r2SCAN run on Mg2TaN3 (Cmc21) (remark: signs depend on the cell's orientation) finished: Pockels tensor component r33 (electronic part) = -1.30 pm/V, Pockels tensor component r42 (electronic part) = 0.60 pm/V, Pockels tensor component r23 (electronic part) = 0.65 pm/V, Pockels tensor component r51 (electronic part) = 0.45 pm/V, Pockels tensor component r13 (electronic part) = 0.47 pm/V